Simulation summary

Q: What does HSE06-D3//r²SCAN+rVV10 give for MoOCl4 adsorbate on the (0001) surface of α-quartz SiO2 with a geminal silanol coverage of 9.7 per nm² (coverage 0.70 per nm², intact) (remark: the same calculation in r2SCAN+rVV10 missed its lab check)?
A: The energy of adsorption, negative when adsorption is favorable is -0.81 eV.